Simulation summary

[PBEsol+SOC] TaNb₂Pt₃ (P4/mmm, no. 123): electronic density of states near the Fermi level (within about 0.2 eV) = 0.619 states/eV per atom
[rSCAN] TaWSe₃Te (P3m1, no. 156): electronic density of states near the Fermi level (within about 0.2 eV) = 0.490 states/eV per atom
[vdW-DF-C09] MgYNi2Si2 (P-3m1): electronic density of states near the Fermi level (within about 0.2 eV) = 0.509 states/eV per atom
[TASK] Pt3Pd3GeSi2 (P-62m): electronic density of states near the Fermi level (within about 0.2 eV) = 0.169 states/eV per atom
[vdW-DF2] Ti₂MoIr (Fm3̄m, no. 225): electronic density of states near the Fermi level (within about 0.2 eV) = 0.848 states/eV per atom, average Fermi velocity = 3.882 10⁵ m/s
[optB88-vdW] Ga₂Al₂N₃As (P3m1, no. 156), under biaxial strain of +3% in the (0001) plane: electronic density of states near the Fermi level (within about 0.2 eV) = 0.084 states/eV per atom
[SOGGA] In2SnPb (I-4m2): electronic density of states near the Fermi level (within about 0.2 eV) = 0.532 states/eV per atom
[HSE06 hybrid DFT] Nb₂PtAu (I4/mmm, no. 139): electronic density of states near the Fermi level (within about 0.2 eV) = 0.426 states/eV per atom, average Fermi velocity = 6.941 10⁵ m/s